Calculated properties

DFT-HSE06 run on Li2AgAsS4 (I-42m) (remark: doubtful: it includes the strain energy of another functional's geometry) finished: energy of formation = -0.7 eV/atom
DFT-PBEsol run on orthorhombic RePt5 (Cmmm, orthorhombic) finished: density of states within about 0.2 eV of the Fermi level = 1.052 states/eV per atom, shear modulus (Hill average) = 111.9 GPa, Young's modulus (Hill average) = 298.9 GPa, Poisson's ratio (Hill average) = 0.336, longitudinal speed of sound in a polycrystal = 4.580 km/s, transverse speed of sound in a polycrystal = 2.277 km/s
DFT-r2SCAN run on Li2NaTa3O9 (P-3m1) finished: volume = 12 Å³/atom
DFT-r2SCAN run on CuAu-ordered InGaP2 (P-4m2), -0.5% uniaxial strain along [001] finished: volume = 23 Å³/atom
DFT-r2SCAN run on rhombohedral CsClF6 (R-3m, rhombohedral) finished: density = 3.268 g/cm³, mean distance to the nearest neighbour = 1.976 Å
DFT-r2SCAN run on trigonal CaBi2O6 (P-31m, trigonal) (remark: without LO-TO splitting) finished: top optical phonon = 577 cm-1
DFT-HSE06 run on tetragonal Ba2Ag2CoO2Se2 (I4/mmm, tetragonal) finished: net moment = 0.3 μB/atom
r²SCAN+D3(BJ) run on trigonal BSe (boron monoselenide) (P-3m1, trigonal) finished: density = 4.596 g/cm³, mean distance to the nearest neighbour = 1.885 Å, lattice constant a = 3.253 Å, lattice constant c = 7.080 Å, mean distance from the Se site to its 3 nearest neighbours = 2.091 Å
N12 run on HfTaTi2N4 (I4/mmm) finished: volume = 10 Å³/atom
DFT-PBEsol run on CsSnGaF6 (P1), -3.6% uniaxial strain along [001] (remark: doubtful) finished: mean distance to the nearest neighbour = 2.055 Å, shortest distance from F to its first shell of neighbours = 1.849 Å
SOGGA11 run on tetragonal K2TeBr4I2 (I4/m, tetragonal) finished: elastic Debye temperature = 98.31 K
HSE06+D3(BJ) run on monoclinic PtBr3I (C2/m, monoclinic) finished: calculated band gap = 1.0 eV
DFT-HSE06 run on monoclinic Ge2BiSbSe5 (Cm, monoclinic) finished: volume = 27 Å³/atom
DFT-r2SCAN run on cubic BaSrZrPdO6 (F-43m, cubic) (remark: doubtful) finished: hole mass (harmonic mean over directions) = 2.293 m_e
PBEsol+U+D3(BJ)+SOC run on trigonal ordered Mg0.25Zn0.75Se0.5Te0.5 (P3m1, trigonal) (remark: without LO-TO splitting) finished: top optical phonon = 318 cm-1
HSE06+D3 run on fluorite-type strontium chloride (Fm-3m, cubic), -0.8% uniaxial strain along [110] finished: lowest optical phonon at the zone centre (negative if imaginary) = 136.0 cm⁻¹
PET-MAD-S 1.6 (machine-learned potential) run on LaRuAs2 (R-3m) finished: bulk modulus = 88 GPa
r²SCAN+D3(BJ) run on rhombohedral Cu2TeBr6 (R-3, rhombohedral), +2.4% uniaxial strain along [1-100], other dimensions held (remark: without LO-TO splitting) finished: top optical phonon = 205 cm-1
DFT-PBEsol run on orthorhombic Al5Ga (Cmmm, orthorhombic) finished: density of states within about 0.2 eV of the Fermi level = 0.415 states/eV per atom, Drude plasma energy (mean over directions) = 11.60 eV, resistivity times mean free path, ρλ (mean over directions) = 5.529 10⁻¹⁶ Ω m²
r²SCAN+rVV10 run on monoclinic TlCdFI2 (P21/m, monoclinic) (remark: doubtful: it relaxed to a cell whose proportions differ from the given one's by over 8%) finished: mean electron mass = 0.66 m_e
DFT-r2SCAN run on GeSiCSn (P3m1), at 15 GPa finished: calculated band gap = 0.0 eV
r²SCAN+D3(BJ) run on Cr3S2 (I4/mmm) finished: density of states within about 0.2 eV of the Fermi level = 0.978 states/eV per atom
DFT (LDA) run on trigonal CsLuS2O8 (P-3m1, trigonal) finished: energy of formation = -2.5 eV/atom
PET-MAD-S 1.6 (machine-learned potential) run on rhombohedral ordered Hg0.6Zn0.4S0.8Te0.2 (R3m, rhombohedral) finished: energy of formation = -0.4 eV/atom
DFT-r2SCAN run on monoclinic Cs2KInBr4 (P2/m, monoclinic) (remark: without LO-TO splitting) finished: top optical phonon = 112 cm-1
DFT-HSE06 run on monoclinic MnGaP2O8 (C2, monoclinic), on the lattice of AlGaP2O8 finished: largest spin moment on one atom = 3.387 μB
PET-OMAD-S (machine-learned potential) run on hexagonal NbRu2 (P-6m2, hexagonal) finished: volume = 15 Å³/atom
PET-OMAD-S (machine-learned potential) run on tetragonal NbZrTa2Si2 (I4mm, tetragonal) finished: lowest optical phonon at the zone centre (negative if imaginary) = 122.5 cm⁻¹
HSEsol run on hexagonal ordered Si0.5Sn0.5 (P-6m2, hexagonal) finished: calculated smallest direct gap = 0.628 eV
DFT-PBEsol run on trigonal Pt3Ge2 (P-3m1, trigonal) finished: energy of formation = -0.3 eV/atom
DFT-PBEsol run on Hf2CrMn3 (R-3m), -0.75% uniaxial strain along [1-100] finished: calculated band gap = 0.0 eV
vdW-DF3-opt2 run on cubic ScZrRhCu (F-43m, cubic) finished: volume = 17 Å³/atom